Calculated properties

Crystal  Symmetry  Method  Result
AlB4As5  No. 160  PBEsol  elastic constant C33 281.6 GPa; elastic constant C44 53.46 GPa; Poisson's ratio (Hill average) 0.235; Vickers hardness (empirical estimate) 11.10 GPa; longitudinal speed of sound in a polycrystal 6.599 km/s; transverse speed of sound in a polycrystal 3.884 km/s
NbMoRuC  No. 187  PBEsol  elastic constant C33 495.7 GPa; elastic constant C44 83.71 GPa; Poisson's ratio (Hill average) 0.313; longitudinal speed of sound in a polycrystal 6.734 km/s; transverse speed of sound in a polycrystal 3.516 km/s; elastic Debye temperature 497.2 K
LaNiBi  No. 194  PBEsol  elastic constant C33 88.30 GPa; elastic constant C44 41.14 GPa; Poisson's ratio (Hill average) 0.363; longitudinal speed of sound in a polycrystal 3.474 km/s; transverse speed of sound in a polycrystal 1.610 km/s; elastic Debye temperature 186.9 K
GaAl3As2Bi2  No. 156  PBEsol  elastic constant C33 113.3 GPa; elastic constant C44 21.93 GPa; Poisson's ratio (Hill average) 0.288; longitudinal speed of sound in a polycrystal 3.997 km/s; transverse speed of sound in a polycrystal 2.182 km/s; elastic Debye temperature 241.1 K
CuPt-ordered GaAlAs2  R3m  PBEsol  elastic constant C33 144.2 GPa; elastic constant C44 32.84 GPa; Poisson's ratio (Hill average) 0.256; Vickers hardness (empirical estimate) 5.750 GPa; longitudinal speed of sound in a polycrystal 5.141 km/s; transverse speed of sound in a polycrystal 2.946 km/s
Cd2GaBiO6  R3  PBE0+SOC  elastic constant C33 200.0 GPa; elastic constant C44 61.47 GPa; Poisson's ratio (Hill average) 0.315; longitudinal speed of sound in a polycrystal 5.498 km/s; transverse speed of sound in a polycrystal 2.856 km/s; elastic Debye temperature 414.5 K
YHfN  No. 187  HSE06  elastic constant C33 237.3 GPa; elastic constant C44 61.36 GPa; Poisson's ratio (Hill average) 0.222; longitudinal speed of sound in a polycrystal 5.127 km/s; transverse speed of sound in a polycrystal 3.064 km/s; elastic Debye temperature 388.4 K
Cs2KRbTe2  No. 115  HSE03+SOC  elastic constant C33 19.12 GPa; elastic constant C44 3.78 GPa; Poisson's ratio (Hill average) 0.326; longitudinal speed of sound in a polycrystal 2.316 km/s; transverse speed of sound in a polycrystal 1.178 km/s; elastic Debye temperature 103.3 K